crystal  symmetry  case  method  perpendicular strain ε⊥ along the (0001) normal [%]
MgSe₃Te₂Zn₄  R3m  -1% equibiaxial strain in (0001)  HSE06  0.614
ordered AlP₀.₆As₀.₄  R3m  +2.4% equibiaxial strain in (0001)  r²SCAN  -1.133
Hf₅S₆Ti  P-62m  +2% equibiaxial strain in (0001)  r²SCAN  -1.246
MoPd4  R-3m  +0.75% biaxial strain in the (0001) plane  r²SCAN  -0.516
InPt₅  P-62m  -1.6% equibiaxial strain in (0001)  r²SCAN  1.985
MgSn4Se5  R-3m  -0.5% biaxial strain in the (0001) plane  r²SCAN  0.498
Mo₄S₃SeTe₄  P3m1  +0.8% equibiaxial strain in (0001)  r²SCAN+rVV10  -0.393
AlGaNP  R3m  +1% equibiaxial strain in (0001)  r²SCAN  -0.428
Al₃InN₆Sc₂  P-3m1  +1.6% equibiaxial strain in (0001)  r²SCAN  -0.552
Al₅As₄In₂P₃  R3m  -1% equibiaxial strain in (0001)  r²SCAN  0.521
Li2AgBiBr6  R3  +3% biaxial strain in the (0001) plane  r²SCAN  -2.718
GeSi6C  P3m1  +0.5% biaxial strain in the (0001) plane  r²SCAN  -0.160
GeLa₂Ni₃  P-6m2  +0.5% equibiaxial strain in (0001)  r²SCAN  -0.510
GaN  R3m  -0.8% equibiaxial strain in (0001)  r²SCAN  0.360
SnSi7  R3m  -1% biaxial strain in the (0001) plane  r²SCAN  0.426
Re4S4Te3Se  R3m  +0.5% biaxial strain in the (0001) plane  r²SCAN  -0.288